First-principles data

Within r2SCAN meta-GGA, the (10-1) surface of Ag2SiS3 in P21/c (remark: perhaps lowered by a distortion) is found to have a surface energy of 0.30 J m-2.

Within r2SCAN meta-GGA, the (0 0 1) surface of Ca1 Ge2 Pt1 in Immm is found to have a surface energy of 0.92 J m-2.

Within r²SCAN+rVV10, the (1 1 0) surface of Cu15 Hg8 Re1 S8 Si8 Te24 in P1 is found to have a surface energy of 0.48 J m-2.

The (3 1 0) surface of Cd1 Mg2 S2 Se1 in Cmc21 was studied in r2SCAN meta-GGA, where its surface energy equals 0.51 J m-2.